Within LAK on r2SCAN geometries, a Zn atom (bonded to 4 O; 3.43 Å from the defect) at interstitial H (charge -1; as H on metal; nearest metals Ga at 1.6 Å, Zn at 2.1 Å, Ga at 3.2 Å, Zn at 3.4 Å and In at 3.7 Å) in a-InGaZnO4 at a low density of 4.75 g/cm³ (remark: such values missed their lab check; a learned potential made the glass; usually not the lowest form at this charge; the sign means little, as η is near 1) is found to have a ⁶⁷Zn quadrupolar coupling constant C_Q of 19.8 MHz.